Calculated properties

HfNbPd (P4/nmm), (100) surface, 5.1 Å film by LDA -> near-Fermi-level density of states (DOS, window half-width ≈ 0.2 eV) 1.044 states/eV per atom
(10$\bar{1}$0) Ir1 Rh1 Ta1 surface (P6$_{3}$/mmc), film thickness 15.2 Å by rMS-RPBEl -> near-Fermi-level density of states (DOS, window half-width ≈ 0.2 eV) 0.663 states/eV per atom
Au1 In1 La1, (001)-cut slab, thickness ≈ 12 Å, indices referred to the ordered cell, Ca substituted for the outermost La by r2SCAN -> near-Fermi-level density of states (DOS, window half-width ≈ 0.2 eV) 0.706 states/eV per atom
(10$\bar{1}$0) Au2 Cu1 Sr1 surface (R$\bar{3}$m), film thickness 10.2 Å by HSE06 -> near-Fermi-level density of states (DOS, window half-width ≈ 0.2 eV) 0.274 states/eV per atom
(0 0 1) Hf2 N1 surface (Pnnm), film thickness 9.6 Å by LDA+SOC -> near-Fermi-level density of states (DOS, window half-width ≈ 0.2 eV) 0.657 states/eV per atom
(1 0 0) Al1 In2 Sb3 surface (Cmc2$_{1}$), film thickness 8.9 Å by MS0 -> near-Fermi-level density of states (DOS, window half-width ≈ 0.2 eV) 0.395 states/eV per atom
MgPtPdAl (F-43m) by r2SCAN -> near-Fermi-level density of states (DOS, window half-width ≈ 0.2 eV) 0.358 states/eV per atom, Fermi velocity averaged over the Fermi surface 9.196 10⁵ m/s
Ge1 S1 Sc2 (R$\bar{3}$m) by PBEsol -> near-Fermi-level density of states (DOS, window half-width ≈ 0.2 eV) 0.339 states/eV per atom, Fermi velocity averaged over the Fermi surface 4.196 10⁵ m/s, shear modulus (VRH average) 41.81 GPa, Young's modulus (Voigt–Reuss–Hill average) 108.6 GPa, elastic stiffness coefficient c$_{11}$ 127.9 GPa, elastic stiffness coefficient c$_{12}$ 67.89 GPa